delafossite CuAlO<sub>2</sub> in R-3m, (0001) in-plane biaxial strain of +0.8%
functional: DFT-PBEsol
strain energy per atom: 1.192 meV atom⁻¹
average in-plane normal stress (+ tensile, − compressive): 2.696 GPa